Calculated properties

formula; symmetry; case; functional; remark; result
Mo(110) surface with a 1/2 ML (2×1) oxygen overlayer in threefold sites; -; adsorbed product of the step InMe3 → InMe2* + Me*, surface coverage 0.89 nm⁻²; r2SCAN on r2SCAN+rVV10 geometries; the product may have lower forms; work function with the adsorbate 4.00 eV
ZrB₂; P6/mmm; Cd at the B position; r2SCAN; -; "Bader charge of Cd -0.76 e; magnetic moment of Cd 0 μB; relaxation volume 17.8 Å³; shortest Cd-B distance 2.09 Å; shortest Cd-Zr distance 2.67 Å"
CH₃N* → CH₃* + N* on Al/Cu-terminated η2-CuAl(001) (axes b < c < a); -; -; r2SCAN+rVV10//rev-vdW-DF2; not checked against measurements; reaction energy (each species adsorbed separately) -0.40 eV
zinc blende GaN with Sr on 25% of the cation sites and Ge on 25% of the cation sites; -; stress-free, one quasi-random Ga24Sr12Ge12N48 cell; r2SCAN; not checked against measurements; energy relative to the wurtzite phase 95.5 meV per formula unit
pristine (0001) surface of hexagonal La₂O₃; -; ordered monolayer of the phosphonic acid C8H19O3P (R-PO(OH)2 → RPO3H* + H*, R = octyl, H* on a surface anion), 2-molecule cell, 3.74 molecules/nm²; BEEF-vdW on rev-vdW-DF2 geometries; "not checked against measurements; protons moved, so the layer isn't quite the equation's product; includes a rearrangement of the surface"; reaction energy per molecule (from the uncoated surface and the gas, negative if favourable) -3.66 eV
HfO₂; Pca2₁; complex formed by Zr at the Hf position and the O self-interstitial, charge +1, spin 1/2, about C1 symmetry, nucleus: Hf with 7 O at 2.03 to 2.25 Å, 4.56 Å from the atom with the most spin; DD-PBE0 on HSE06 geometries; "this charge is never the stable one; the electron may be partly the host's own; the isotropic part lacks core polarization"; "isotropic ¹⁷⁷Hf hyperfine coupling a 5.35 MHz; axial ¹⁷⁷Hf hyperfine coupling b (A∥ = a + 2b) 0.91 MHz"
gaseous GaH3(py); -; name: trihydrido(pyridine)gallium; G0W0@ωB97X-D3(BJ)//ωB97X-D3(BJ); not checked against measurements; "binding energy of occupied level 8 (counted from the highest, with levels of like energy grouped) 14.8 eV; binding energy of occupied level 9 (counted from the highest, with levels of like energy grouped) 15.8 eV; binding energy of occupied level 10 (counted from the highest, with levels of like energy grouped) 17.1 eV; binding energy of occupied level 11 (counted from the highest, with levels of like energy grouped) 17.2 eV; binding energy of occupied level 12 (counted from the highest, with levels of like energy grouped) 18.8 eV; binding energy of occupied level 13 (counted from the highest, with levels of like energy grouped) 21.5 eV"
Si–O bond scission in SiF₃-OSiH₃, a molecular model of SiO₂, via acidic hydrolysis with H₃O⁺ in water; -; associative attack at 1 molar etchant, with 6 more water molecules included explicitly; ωB97M-V/C-PCM//B3LYP-D4; "this method missed its lab check; no saddle was found, so a constrained structure stands in for it; probably too high, as the hydronium must stay beside the bond"; Gibbs energy of the fourth transition state relative to the separated reactants (Si-O breaks, 25 °C) 55.8 kJ/mol
single C atom inserted into amorphous Ta₅₀C₂₅N₂₅; -; in one cell, at the highest saddle of the easiest endless path, with nearby atoms N 1.92, Ta 2.10, Ta 2.16, Ta 2.18, Ta 2.33 Å away, without zero-point energy; PBEsol on rescaled r2SCAN geometries; "not checked against measurements; a most stable site has a host atom moved to another place, and a lower one may have been missed; exchange with the host's own atoms wasn't searched, and may be easier; for H in metallic glasses such barriers are mostly above the measured ones; a learned potential made the glass"; activation energy of diffusion 2.92 eV
rhombohedral Bi2Se3; R-3m; Gd on Bi's site, with the pure elements as reservoirs; HSE06; "the guest's 4f shell is frozen; not checked against measurements"; "formation energy with Fermi level in mid gap -4.26 eV; most stable charge with Fermi level in mid gap 0.00 e; formation energy with Fermi level at valence band top (charge 0) -4.26 eV"
(101) surface of α-cristobalite (SiO₂) with 4.9 Cl nm⁻²; -; one impact of a neutral 25 eV Ar atom, normal incidence, aim point 0.1 Å from the highest-lying Si, line–atom distances 0.79 Å (Cl, 1.9 Å above top) and 0.10 Å (Si, at top), 0 K slab, depth = distance below the highest host atom, negative when above; r2SCAN molecular dynamics; one trajectory, not a mean; kinetic energy of the slab (at 357.5 fs) 5.63 eV
cubic diamond (C); -; complex formed by a Be substitutional and the C self-interstitial, charge -1, spin 1/2, about C1 symmetry, nucleus: C with 3 C at 1.51 to 1.53 Å and 1 Be at 1.65 Å, 2.25 Å from the atom with the most spin; r2SCAN on HSE06 geometries; this charge is never the stable one; net spin on the atom (in its Voronoi cell) 0.059 electrons
subsurface interstitial F under the Al-terminated γ-TiAl(110) surface; -; indices of the four-atom cell, the most weakly bound atom of an adsorbed layer of 4.4 F atoms/nm² (3 per cell), with the others left on the surface, most stable site up to 2.15 Å deep; RPBE on rescaled rev-vdW-DF2 geometries; the same calculation in rev-vdW-DF2 missed its lab check on pure metals; energy relative to F on the surface 2.62 eV
ZnTe; F-43m; Bi on Zn's site, in its lowest form at each charge; DD-r2SCAN; not checked against measurements; "lowest principal value of the elastic dipole (positive if it expands the crystal) (charge -1, Fermi level at the valence band top) 8.8 eV; middle principal value of the elastic dipole (positive if it expands the crystal) (charge -1, Fermi level at the valence band top) 9.4 eV; highest principal value of the elastic dipole (positive if it expands the crystal) (charge -1, Fermi level at the valence band top) 10.7 eV"
pristine GaAs(110) after adsorption of 2.2 HBr/nm²; -; removal of one surface atom as GaBr3(g), surface unit cell of 1.35 nm²; HSE06//r2SCAN+rVV10; "not checked against measurements; an upper bound"; removal energy (at the easiest site found, with any ligands taken from the surface) 2.67 eV
Si; Fd3̄m; Zr interstitial at the 90° Shockley partial dislocation, Burgers vector 1/6⟨112⟩, line along ⟨110⟩, glide plane (111), core structure: glide set, with the double-period reconstruction, one defect per 15.4 Å of line; HSE06 on r2SCAN geometries; not checked against measurements; "most stable charge state (at the core, Fermi level at mid-gap) 1 e; most stable charge state (in the bulk, Fermi level at mid-gap) 1 e; transition level above the bulk valence band (+2/+1, at the core) 0.19 eV; transition level above the bulk valence band (+1/0, at the core) 0.66 eV; transition level above the bulk valence band (+3/+2, in the bulk) 0.01 eV; transition level above the bulk valence band (+2/+1, in the bulk) 0.16 eV"
monolayer H-WTe2 on a polar monolayer of CuInP2S6; -; √3×√3 on 1×1 cells, rotated by 30°, the polar layer strained to fit, the polar layer's dipole away from H-WTe2, which lies on its side without the Cu; optB86b-vdW; not checked against measurements; theoretical band gap 0.27 eV
amorphous Ga-Zn-O with Ga:Zn = 1:1; -; "Zn atom (bonded to 4 O; 3.67 Å from the defect) at an O vacancy with one H 2.2 Å away (charge -1; as H on metal; the missing O was bonded to 1 Ga and 3 Zn; the metals nearest to the vacant site are Ga at 1.5 Å, Zn at 1.7 Å, Zn at 1.8 Å, Zn at 2.0 Å and Ga at 3.3 Å)"; r2SCAN; "such values missed their lab check; a learned potential made the glass; metals trap two of the electrons; the sign means little, as η is near 1"; "quadrupole coupling C_Q of ⁶⁷Zn -20.7 MHz; field-gradient asymmetry η 0.95"
monoclinic ZrO2; P21/c; Cl on O's site next to Nb on Zr's site, in its lowest form at each charge; HSE06; "the supercell may bias an open shell's anisotropy; not checked against measurements"; "slope of the formation energy with tensile biaxial strain in the (001) plane (charge +1, Fermi level at the valence band top) -174 meV/%; slope of the formation energy with tensile strain under uniaxial stress along [100] (charge +1, Fermi level at the valence band top) 23 meV/%"
fully H-covered Ge(111) (one terminal H per top Ge); -; "Hf atom (in C6H18HfN3; bonded to 3 N, and to Ge of the surface) of the adsorbed product of the step Ge-H* + Hf(NMe2)4 → Ge-Hf(NMe2)3* + HNMe2, surface coverage 0.80 nm⁻²"; r2SCAN ΔSCF on r2SCAN+rVV10 geometries; "its lab check passed, but had no case like this; its calibration, in a metal, may not carry over; the product may have lower forms; less sure, as electrons probably drifted into a level that the hole pulls down; less sure for a transition metal in a compound"; core-level Hf 4f7/2 binding energy (from the vacuum level of the adsorbate-free surface, calibrated to one measured line) 20.22 eV
protonolysis reaction SiBr₂Cl₂(g) + HCl(g) → SiBrCl₃(g) + HBr(g); -; -; r2SCAN-D4//ωB97X-D3(BJ); the same calculation in ωB97M-V missed its lab check on activation energies; activation enthalpy at 298 K (from separated reactants, singlet path) 144.7 kJ/mol
amorphous In-Ga-Zn oxide (In:Ga:Zn = 2:1:3); -; "Zn atom (bonded to 4 O and 1 H; to 4 O without the defect; 1.92 Å from the defect) at interstitial H (charge -1; as H on metal; nearest metals Zn at 1.5 Å, Zn at 1.8 Å, Zn at 1.9 Å, Zn at 2.9 Å and Zn at 3.4 Å)"; LAK on r2SCAN geometries; "such values missed their lab check; a learned potential made the glass; usually not the lowest form at this charge; includes a lasting rearrangement of the glass"; quadrupole coupling C_Q of ⁶⁷Zn 17.1 MHz
clean (110) surface of InAs; -; reaction Sb (adatom) + As (top layer) → Sb (top layer) + As (adatom) (an adatom's exchange into the top layer), surface cell area 1.57 nm²; HSE06-D3(BJ)//r2SCAN+rVV10; not checked against measurements; "activation barrier 0.79 eV; reverse barrier (from an intermediate) 0.54 eV"
clean anatase TiO₂(101); -; "surface Ti atom (bonded to 5 O; 4.5 Å below the adsorbate-free surface's top heavy atom) beside reacted XeF2 (split into Xe (with no bond to the surface) and 2 × F (on Ti)), surface coverage 0.86 nm⁻²"; r2SCAN+rVV10; other products may be lower; "shortest bond length Ti-O 1.77 Å; longest bond length Ti-O 1.97 Å"
corundum (Al₂O₃); -; Ca at the Al position, charge +2, spin 3/2, about C3 symmetry, nucleus: Al with 6 O at 1.85 to 1.97 Å, 1.88 Å from the atom with the most spin, mean of 3 alike; r2SCAN on HSE06 geometries; "the ground state is unsure; the isotropic part lacks core polarization"; "isotropic ²⁷Al hyperfine coupling a -3.69 MHz; axial ²⁷Al hyperfine coupling b (A∥ = a + 2b) 0.23 MHz"
bare (101̄0) face of GaN; -; "F atom (bonded to B; one of 2 alike) of intact adsorbed BF3, surface coverage 1.01 nm⁻²"; r2SCAN+rVV10; partly dissociated, with a bond stretched by over 18%; "bond length F-B 1.36 Å; height above the adsorbate-free surface's top heavy atom 2.2 Å"
amorphous In-Ga-Zn oxide (In:Ga:Zn = 1:2:1); -; "O atom (bonded to 3 Ga; 3.13 Å from the defect) at an O vacancy (charge 0; the missing O was bonded to 1 In, 1 Ga and 1 Zn; nearest metals In at 1.3 Å, Ga at 1.7 Å, Zn at 3.2 Å, In at 3.4 Å and Zn at 3.5 Å)"; r2SCAN; "not checked against measurements; a learned potential made the glass; includes a lasting rearrangement of the glass; with the core hole its sign may differ"; "initial-state O 1s binding-energy shift (relative to its element's mean in the defect-free film) 0.10 eV; initial-state O 1s binding-energy shift (relative to the same atom without the defect) -0.10 eV"
β-Si₃N₄(0001) with NH₂ and NH coverages of 6.0 and 6.0 nm⁻²; -; band of the antisymmetric C-H stretch of CH2 bonded to C and Ru (2 modes per cell) at the reacting site after the step Ru(dmbd)(CO)3 → Ru(dmbd)(CO)2* + CO (dmbd = 2,3-dimethylbutadiene), 1.5 nm² supercell; PBEsol; "such values missed their lab check in r2SCAN+rVV10; the product may have lower forms"; harmonic wavenumber (intensity-weighted mean) 3099 cm-1
short-circuited capacitor of tetragonal P4mm BaTiO₃ (001) between a SrO-terminated SrRuO₃(001) bottom electrode and an Ir(001) top electrode; -; thickness 17 cation planes, TiO₂ ending, SrRuO₃ (cubic perovskite) and Ir (fcc) strained to fit the film, abrupt monodomain, downward polarization, plane 1 at the top interface; r2SCAN+rVV10; not checked against measurements; "mean cation Bader charge in cation plane 1 2.13 e; mean cation Bader charge in cation plane 2 1.57 e; mean cation Bader charge in cation plane 3 2.29 e; mean cation Bader charge in cation plane 4 1.56 e; mean cation Bader charge in cation plane 5 2.29 e; mean cation Bader charge in cation plane 6 1.56 e"
Ni₂Al₃; P3̄m1; interstitial Br diffusion, stable site: Br in place of Ni, Ni pushed out, fastest path inside the (001) plane, 1 bar partial pressure of Br₂, dilute, no compound forming; PBEsol + harmonic transition-state theory on rescaled r2SCAN geometries and vibrations; "not checked against measurements; the lowest interstitial has a host atom off its site, which may take a high barrier to reach; one saddle of the network is mostly a move of host atoms, with an assumed prefactor; reaching this path from the most stable site may cost more"; "log10 of the permeability in atoms/(m s) (100 °C) -31.2; log10 of the permeability in atoms/(m s) (400 °C) -9.5; log10 of the permeability in atoms/(m s) (800 °C) 0.6"
bare Pt(111); -; "C atom (in C2H5Zn; bonded to 3 H and C) of the adsorbed product of the step ZnEt2 → ZnEt* + Et*, coverage 0.94 per nm²"; RPBE ΔSCF on r2SCAN+rVV10 geometries; "its lab check passed, but had no case like this; the program warned about the relaxation's electronic state; the product may have lower forms"; core-level C 1s binding energy (from the Fermi level, calibrated to one measured line) 283.78 eV
the reaction CHC* → CH* + C* on Si/Ti-terminated Ti5Si3(0001); -; -; rev-vdW-DF2; the program warned about an electronic state; "C-C distance in the transition state (breaking bond) 2.20 Å; magnitude of the transition state's imaginary frequency (rigid slab) 209 cm-1; net Bader charge on the adsorbate in the transition state -2.90 e; zero-point correction to the forward barrier -0.10 eV"